Formula	Symmetry	Theory	Frequency of the lowest Γ-point optical mode (negative values denote imaginary frequencies) [cm⁻¹]
CaAuAg	Imm2	HSE03	48.89